When monoclinic LaYNb2O8 in C2, #5 is calculated with DFT-PBE, the calculated E_g is 3.77 eV.